r2SCAN gives an O atom (bonded to 2 In and 1 Zn; 3.16 Å from the defect) at interstitial H (charge -1; as H on metal; nearest metals Zn at 1.7 Å, In at 1.8 Å, Ga at 3.0 Å, Zn at 3.0 Å and Ga at 3.5 Å) in InGaZnO4 (amorphous, quench rate = 270 K/ps) (remark: not checked against measurements; a learned potential made the glass; usually not the lowest form at this charge; without the cell's charged background, about 0.2 eV higher per unit of positive charge; with the core hole its sign may differ) an initial-state oxygen 1s core-electron binding energy minus its mean value in the film without defects of -0.25 eV and an initial-state oxygen 1s core-electron binding energy minus that of the same atom without the defect of -0.06 eV.